DFT results

| Crystal | Symmetry | System | measured | Theory | Remark | Electron affinity [eV] |
|---|---|---|---|---|---|---|
| molybdenum trioxide | Pna21 | (100) surface plane, terminated by O over a half layer of O and Mo, from the bulk band edges | MoO3 (Pnma): electron affinity = 6.4 eV | r2SCAN | - | 6.4 |
| SrRu2O6 | P63/mcm | (10-10) surface plane, terminated by a half layer of SrO2 over Ru, from the bulk band edges | - | HSE06 | - | 4.6 |
| Sr3ZnO4 | Cmmm | (221) surface, ending in O over SrZn, from the bulk band edges | - | r2SCAN | - | 1.6 |
| ν-samarium borate | - | (100) surface plane, terminated by O over O and Sm, from the bulk band edges | - | HSE06 | 4f levels left out | 0.1 |
| K2CdPb | Cmcm | (100) surface, ending in K over CdPb, from the bulk band edges | - | HSE06 | - | 1.9 |
| vanadium(III) fluoride | C2/c | (100) surface plane, terminated by a half layer of F over F and V, from the bulk band edges | - | HSE06 | - | 5.1 |
| fibrous red P | P-1 | (-221) surface, ending in P (out of 6 P) over 3 P (out of 7 P), 4 P, 4 P (out of 7 P), 5 P (out of 6 P) and 8 P, from the bulk band edges | - | HSE06 | - | 3.7 |
| Ge4Se3S | P-1 | (1-12) surface, ending in SeS over 2 Se and 4 Ge, from the bulk band edges | - | HSE06 | - | 4.0 |